Simulation summary

S2 Se1 Sr6 Te3 (C2, no. 5) by DFT (PBEsol) (remark: doubtful) → average electron effective mass 0.37 m0
ordered MgSnP₁.₅As₀.₅ (C2, no. 5) by DFT-LDA → average electron effective mass 0.10 m0
Au1 Ga1 Hf1 (F4̄3m, no. 216) by r²SCAN-L → average electron effective mass 0.42 m0
Ge1 Ir1 V1 (F4̄3m, no. 216) by DFT-LDA (remark: doubtful: the gap is so narrow that the bands may be inverted) → average electron effective mass 0.34 m0
HfSi2GeO8 (Cmmm) by r2SCAN meta-GGA → average electron effective mass 0.50 m0
W3Te4S2 (P1) by rev-vdW-DF2 (remark: doubtful) → average electron effective mass 0.76 m0
Mg1 Pb4 S3 Se2 (Imm2, no. 44) by DFT (PBEsol) → average electron effective mass 0.19 m0
Cl6 Rb1 V1 (F4̄3m, no. 216) by DFT (PBEsol) (remark: doubtful) → average electron effective mass 1.76 m0
H6 Na1 Ru1 Sc1 (F4̄3m, no. 216) by r²SCAN+SOC → average electron effective mass 0.84 m0
Cl2 K4 O1 (I4/mmm, no. 139) by DFT-LDA → average electron effective mass 0.42 m0
Ba1 O4 Sb2 (R3̄m, no. 166) by rMGGAC → average electron effective mass 1.51 m0
Ba1 Ga2 S1 Se1 Te2 (Ama2, no. 40) by r2SCAN meta-GGA → average electron effective mass 0.38 m0
Cd1 Mg1 S7 Zn5 (Cm, no. 8) by r²SCAN+rVV10 → average electron effective mass 0.20 m0
ordered Sr₃As₁.₅P₀.₅ (Cm, no. 8) by TASK → average electron effective mass 0.43 m0
Ba1 Na2 S4 Si1 (I4̄2m, no. 121) by r2SCAN meta-GGA → average electron effective mass 0.48 m0
RbNaAsH (P3m1) by DFT (PBEsol) → average electron effective mass 0.20 m0
Ag3 Al2 Ga1 Se6 (C2, no. 5) by r2SCAN meta-GGA → average electron effective mass 0.14 m0
Bi1 Hg1 Na1 S4 (I4̄, no. 82) by r²SCAN+SOC → average electron effective mass 0.48 m0
ordered CsMg₀.₅Cd₀.₅As (P4̄m2, no. 115) by mBJ → average electron effective mass 0.27 m0
PbZn3S4 (P-43m) by MGGAC → average electron effective mass 0.43 m0
ordered Mg₀.₅Hg₀.₂₅Zn₀.₂₅S (P3m1, no. 156) by DFT (PBEsol) → average electron effective mass 0.17 m0
As1 P7 Sr5 (Cm, no. 8) by mTASK → average electron effective mass 0.64 m0
Br1 Cl1 I2 Mg1 Na2 (Immm, no. 71) by r2SCAN meta-GGA → average electron effective mass 0.47 m0
Ba1 Cl1 Sb1 Sr1 (R3m, no. 160) by HSE06 hybrid DFT → average electron effective mass 0.44 m0
Rb2NaRhI4Br2 (C2/m) by DFT (PBEsol) (remark: doubtful) → average electron effective mass 0.84 m0
As1 I1 Mg1 Zn1 (R3̄m, no. 166) by rVV10 → average electron effective mass 0.27 m0
Ba2CdAl2O6 (C2/m) by BEEF-vdW → average electron effective mass 0.36 m0
Li3NbO4 (Imm2) by WC → average electron effective mass 0.70 m0
Fr2CaCl4 (I4/mmm) by MS0 → average electron effective mass 0.41 m0
F4 In1 K1 Tl2 (Pm, no. 6) by MS0 → average electron effective mass 0.61 m0
Ag2 Cd1 O4 Si1 (I4̄2m, no. 121) by HSE06 hybrid DFT → average electron effective mass 0.34 m0
Ca2AlNbO6 (I4/m) by DFT (PBEsol) (remark: doubtful) → average electron effective mass 1.38 m0